Compound	Symmetry	Theory	Density [g/cm³]	Mean distance to the nearest neighbour [Å]	Lattice constant a [Å]	Lattice constant b [Å]	Lattice constant c [Å]	Β of the conventional cell [°]
monoclinic In3AlGa2P6	No. 8	r²SCAN	4.205	2.426	17.55	4.009	8.035	103.2